Task: estimate the PBEsol+DMFT result for a (110) film of Ir1 Mn1 Ti1 Zn1 (~8 Å thick, outermost Ti replaced by Hf).
Answer: maximum long-time d-shell magnetic moment in the paramagnetic phase 3.198 Bohr magnetons and largest instantaneous d-electron local moment 3.406 Bohr magnetons

Task: estimate the DFT-r2SCAN result for a neutral Ni-site vacancy (4-fold site) in Co1 Ni5 S8 (I-4m2, No. 119) (28-atom simulation cell).
Answer: DOS within ~0.4 eV of EF 0.510 states/eV per atom